* W₂Rh₃B₅ (space group Imm2): DFT (r2SCAN) compression modulus 285 GPa
* Ag₂GaAl₂ (space group R-3m): DFT (r2SCAN) compression modulus 93 GPa
* Li₂MgSi (space group P-43m): DFT (r2SCAN) compression modulus 47 GPa
* NiS₆F₂ (space group C2/m): r2SCAN+rVV10 compression modulus 24 GPa
* Nb₂Co₆B (space group Fm-3m): DFT (r2SCAN) compression modulus 222 GPa
* Mg₂Cu₆Ga₅ (space group Pm-3): DFT (r2SCAN) compression modulus 108 GPa
* MnFeGa₂ (space group Pmmm): DFT (r2SCAN) compression modulus 121 GPa
* Mn₃GaC (space group Pm-3m): DFT (r2SCAN) compression modulus 115 GPa
* Ba₂IrO₄ (space group I4₁/acd): DFT (r2SCAN) compression modulus 121 GPa
* Ca2NiPt3Al4 (space group P-4m2): DFT (r2SCAN) compression modulus 108 GPa
* CsBeH₃ (space group C2/m): DFT (r2SCAN) compression modulus 13 GPa
* CaFeRuP₂ (space group I-4m2): DFT (r2SCAN) compression modulus 97 GPa
* AgMnPdO₄ (space group Imma): r2SCAN+U compression modulus 149 GPa
* C₅H₇BrO₂Pd (space group P-1): r2SCAN+rVV10 compression modulus 13 GPa
* Y₂Pt₈P (space group Amm2): DFT (r2SCAN) compression modulus 178 GPa
* GeNb3(PO4)6 (space group R3): DFT (r2SCAN) compression modulus 64 GPa